Computed values

Crystal & Space group & System & Theory & Remark & Result & measured \\
\hline
Ca2MgMn2O2N2 & I4/mmm & - & DFT (r2SCAN) & - & ρ_calc 4.03 g/cm^3; energy above the convex hull of competing phases 240 meV atom⁻¹; atomisation energy per atom 4.65 eV/atom & - \\
V2SbO6 & P42/mnm & - & r2SCANh & - & calculated bandgap 1.1 eV & - \\
Cu3Nb2O8 & P-1 & - & r2SCAN+U & - & bulk elastic modulus 121 GPa & - \\
MgHgSeS & R3m & - & r2SCAN+rVV10 & - & volume 26 Å³ per atom & - \\
FePdF5 & C2/c & - & r2SCAN+U & - & volume 13 Å³ per atom & - \\
Ti3O & P63/mmc & - & DFT (r2SCAN) & - & ρ_calc 4.93 g/cm^3; energy above the convex hull of competing phases 108 meV atom⁻¹; atomisation energy per atom 5.65 eV/atom; N(E_F) 0.62 per eV per atom & - \\
Mn5O8 & P4332 & - & r2SCAN+U & - & calculated bandgap 1.6 eV & - \\
BiZn2RhO5 & P21/m & - & r2SCAN+rVV10 & - & calculated bandgap 1.1 eV & - \\
PbScF7 & P-1 & - & DFT (r2SCAN) & - & volume 14 Å³ per atom & - \\
SrNb2O5 & P21 & - & r2SCAN+rVV10 & - & ρ_calc 5.53 g/cm^3; energy above the convex hull of competing phases 18 meV atom⁻¹; atomisation energy per atom 6.77 eV/atom; N(E_F) 0.09 per eV per atom & - \\
Ge2SiS6 & I-42d & - & r2SCAN+rVV10 & - & total magnetic moment per atom 0.0 μB/atom & - \\
IrP2O5 & P321 & - & r2SCAN+rVV10 & - & total magnetic moment per atom 0.0 μB/atom & - \\
Au2SbI & C2/m & - & r2SCAN+rVV10 & - & volume 28 Å³ per atom & - \\
Bi2CoO5 & P21 & - & r2SCAN+U+rVV10 & - & volume 13 Å³ per atom & - \\
HoTi2Al & P-1 & - & DFT (r2SCAN) & - & volume 20 Å³ per atom & - \\
Ba2La2NbAs5 & Pnma & - & DFT (r2SCAN) & - & ρ_calc 5.44 g/cm^3; energy above the convex hull of competing phases 45 meV atom⁻¹; atomisation energy per atom 4.64 eV/atom & - \\
(10-10)-oriented Li2O surface & P-3 & - & DFT (r2SCAN) & - & surface energy σ 0.6 J/m² & - \\
V3GeH & P42/mmc & double counting: fixed, bands: pbesol, kelvin: 600 & PBEsol+DMFT at 600 K with a fixed double counting, paramagnetic & - & DMFT gap in the paramagnetic phase 0.0 eV; ratio of the DMFT effective mass to the band mass 1.26; coefficient of the T-linear electronic heat capacity per formula unit in DMFT 4.4 mJ/(mol K²); largest persistent on-site moment along one axis in the paramagnetic DMFT solution 0.17 μ_B; largest unscreened (instantaneous) local moment along one axis within DMFT 1.87 μ_B & - \\
NiCoO2 & Pnnm & - & r2SCAN+U & - & heat of formation -1.1 eV/atom & - \\
V4MnNiIrSn & R-3m & - & DFT (r2SCAN) & - & volume 14 Å³ per atom & - \\
BaNi3Se4 & P21/c & - & DFT (r2SCAN) & - & volume 22 Å³ per atom & - \\
NiSn2O5 & P63/mmc & - & r2SCAN+U+rVV10 & - & highest magnetic moment on any atom 1.65 μ_B; μ_0M_s 0.00 T; absolute value of the spin polarization at E_F 0.00 %; energy change from FM to the most stable non-FM ordering -73 meV per magnetic atom & - \\
MoSi2-type FeAl2 & I4/mmm & - & DFT (r2SCAN) & - & magnetic moment enhancement for a volume increase of 1% 6.83 % & - \\
TiV2S7 & P21/m & - & r2SCAN+rVV10 & - & ρ_calc 3.23 g/cm^3; energy above the convex hull of competing phases 97 meV atom⁻¹; atomisation energy per atom 4.64 eV/atom; N(E_F) 0.27 per eV per atom & - \\
Ti4VN4 & I4/m & spin-paired calculation & DFT (r2SCAN) & - & shear modulus G 162 GPa; elastic modulus 401 GPa & - \\
HfSn3O5 & P21/c & - & r2SCAN+rVV10 & - & heat of formation -2.2 eV/atom & - \\
SnF4 & I4/mmm & - & hybrid DFT (HSE06) & - & calculated bandgap 5.6 eV & - \\
Sr2Cu3FeO5 & Cmcm & - & r2SCAN+U & - & ρ_calc 4.90 g/cm^3; energy above the convex hull of competing phases 200 meV atom⁻¹ & - \\
Ag2CuO2 & Immm & - & r2SCAN+U & - & shear modulus G 21 GPa; elastic modulus 60 GPa & - \\
Sc3AlO & Pm-3m & - & DFT (r2SCAN) & - & ρ_calc 3.54 g/cm^3; energy above the convex hull of competing phases -39 meV atom⁻¹; atomisation energy per atom 5.27 eV/atom; N(E_F) 0.64 per eV per atom & - \\
GeS2 & C2 & - & hybrid DFT (HSE06) & - & calculated bandgap 3.9 eV & GeS2 (amorphous): optical gap = 3.15 eV \\
Ba2(SO5)(SO3) & Pm & (010) surface & DFT (r2SCAN) & perhaps lowered by a distortion & surface energy σ 1.1 J/m² & - \\